{"compound": "MnCo4Ge6", "space_group": "I-42m", "system": "(001) surface, 4.3 Å film", "method": "PBEsol", "work function [eV]": 4.94}
{"compound": "Pd₂Te₃", "space_group": "R3̄c", "system": "(101̄1) surface, 11.5 Å film", "method": "PET-MAD-S 1.6 (machine-learned potential)", "surface energy [J/m2]": 0.50}
{"compound": "InCdAgSe₃", "space_group": "Cm", "system": "(010) surface, 10.7 Å film", "method": "HSE06", "ionization potential [eV]": 6.09}
{"compound": "ZnIrCrTi", "space_group": "F4̄3m", "method": "HSE12", "magnetic moment [μB/atom]": 0.75}
{"compound": "Cr₂Hf₄CN₅", "space_group": "P3̄m1", "system": "neutral Hf vacancy defect (next to 3 C and 3 N), 48-atom cell", "method": "HSE12s", "net spin moment of the cell [μB]": 21.09, "largest spin moment on one atom [μB]": 2.655}
{"compound": "Co₂Sb₃", "space_group": "R3̄c", "system": "(101̄1) surface, 5.2 Å film", "method": "r2SCAN", "work function [eV]": 4.55}
{"compound": "Sc6ZnCd4Si", "space_group": "Amm2", "method": "r2SCAN+D3(BJ)", "formation energy [eV/atom]": -0.41}
{"compound": "Sn₂InPd₂Au", "system": "(10-10) film, about 12 Å thick (on the ordered crystal's own axes)", "method": "PBEsol", "lattice constant a [Å]": 4.584, "lattice constant b [Å]": 6.385, "mean distance to the nearest neighbour [Å]": 2.730, "height between the outermost atoms [Å]": 10.20}
{"compound": "CoFeLa₂CGe₂", "space_group": "Cm", "method": "PBEsol", "formation energy [eV/atom]": -0.62}
{"compound": "In₄NiCoSc₆", "space_group": "I4/mmm", "method": "MACE-MPA-0 (machine-learned potential)", "shear modulus (Hill average) [GPa]": 36.96, "Young's modulus (Hill average) [GPa]": 95.03, "highest zone-centre vibration of the computed cell [cm⁻¹]": 223.7, "energy of mixing from Sc3CoIn2 and Sc3NiIn2 in the P4/mmm structure [meV/atom]": 0.047, "Poisson's ratio (Hill average)": 0.285, "longitudinal speed of sound in a polycrystal [km/s]": 4.607}
{"compound": "Si3Ge2C3", "space_group": "C2", "method": "PET-OMAD-S+D3(BJ) (machine-learned potential)", "transverse speed of sound in a polycrystal [km/s]": 5.134, "elastic Debye temperature [K]": 720.6}
{"compound": "Ta2VO6", "space_group": "C2/m", "system": "(010) surface, 7.4 Å film", "method": "PBEsol", "largest spin moment on one atom [μB]": 2.149}
{"compound": "PtSn₂S₂Se₄", "space_group": "P3m1", "system": "As-on-S substitution (next to 3 Pt), 1 in 8", "method": "SevenNet-0 (machine-learned potential)", "remark": "doubtful: it includes the strain energy of another functional's geometry", "substitution energy [eV]": 0.19}
{"compound": "FeLuNO", "space_group": "P4/mmm", "method": "HSE06", "magnetic moment [μB/atom]": 1.00}
{"compound": "Pt₂La₂Ca", "space_group": "P4/mbm", "method": "HISS", "density of states within about 0.4 eV of the Fermi level [states/eV per atom]": 0.627}
{"compound": "RuSc₆P₂", "space_group": "P6̄2m", "system": "(101̄0) surface, 12.4 Å film", "method": "MGGAC", "density of states within about 0.2 eV of the Fermi level [states/eV per atom]": 0.913}